Simulation summary

crystal & symmetry & case & theory & ionization potential (IP) [eV] \\
\hline
gallium(III) sulfide & #166 & (0001) surface plane, S-terminated, with Ga beneath, from the bulk band edges & HSE06 & 7.1 \\
CuZnGaSe₃ & #8 & (010) surface plane, CuZnGaSe₃-terminated, with CuZnGaSe₃ beneath, from the bulk band edges & r2SCAN & 4.9 \\
MgHg₂Te₃ & #9 & (010) surface plane, MgHgTe₂-terminated, with MgHgTe₂ beneath, from the bulk band edges & HSE06 & 5.6 \\
In₄Sn₃O₁₂ & #1 & (01-1) surface plane, O-terminated, with O and 3 O beneath, from the bulk band edges & r2SCAN & 7.3 \\
Ag₃Rh(PO₄)₂ & #12 & (001) surface plane, terminated by a half-occupied layer of Ag, with O beneath, from the bulk band edges & r2SCAN & 5.2 \\
gadolinium vanadate & #88 & (101) surface plane, Gd-terminated, with O beneath, from the bulk band edges & r2SCAN & 6.0 \\
antifluorite lithium selenide & - & (331) surface plane, Li-terminated, with Se beneath, from the bulk band edges & r2SCAN & 5.3 \\
MgSnO3 & R3c & (11-20) surface, ending in O over 2 O, from the bulk band edges & HSE06 & 9.0 \\
Na5VO5 & Pbcm & (010) surface, ending in O over O and 3 Na, from the bulk band edges & r2SCAN & 4.6 \\
luzonite-type In₃GaAs₄ & #215 & (210) surface plane, As-terminated, with InGa beneath, from the bulk band edges & HSE06 & 5.0 \\
Zn₂Fe₂OTe₃ & #115 & (001) surface plane, terminated by a half-occupied layer of Te, with Fe, Te and Fe beneath, from the bulk band edges & r2SCAN & 5.6 \\
Ga3Cl7 & Pna21 & (100) surface, ending in half a plane of Cl over Cl, from the bulk band edges & HSE06 & 7.7 \\
Y₂ScN₃ & #164 & (10-12) surface plane, Y₂ScN₃-terminated, with Y₂ScN₃ beneath, from the bulk band edges & r2SCAN & 3.5 \\
pentafluorophenylsilver & #63 & (310) surface plane, terminated by F (out of C₂F₂), with F (out of C₂F₂), C, CF (out of C₂F), F, C (out of C₂F), F, C₂F (out of C₂F₂), C, 2 Ag, C, C₂F (out of C₂F₂) and C beneath, from the bulk band edges & HSE06 & 7.2 \\
Zn₂HfO₄ & #12 & (100) surface plane, Zn-terminated, with O beneath, from the bulk band edges & HSE06 & 7.1 \\
BeGeAsP & I212121 & (011) surface, ending in half a plane of As over Ge, from the bulk band edges & HSE06 & 5.1 \\